DFT results

At the r2SCAN level, the Be₂ZnSe₃(010) surface in Cc (11.3 Å film) shows a surface energy σ of 0.5 J m⁻².
According to r²SCAN+rVV10, SrLa₂Sn₂ in P4/mbm has a density of states within about 0.4 eV of the Fermi energy of 0.649 states/eV per atom.
At the LDA level, the (100) surface of AlB2PAs2 in Imm2 (5.3 Å film) shows an electron work function of 5.4 eV.
At the HISS+SOC level, the (010) surface of CsOsNO3 in Pnma (7.3 Å film) shows an ionization energy of 8.6 eV.